According to HSE06, a Mg–H defect pair (Mg_B–Hᵢ) in c-boron nitride (charge +1, spin 1/2, about Cs symmetry, nucleus: B with 4 N at 1.52 to 1.57 Å, 1.52 Å from the atom with the most spin, mean of 2 alike) (remark: probably depends on the cell's size; in a test radical the isotropic part was over 25% off the all-electron value) has an isotropic component of the boron-11 hyperfine interaction of -15.1 MHz and a ¹¹B anisotropic hyperfine constant b (A∥ = a + 2b) of 1.44 MHz.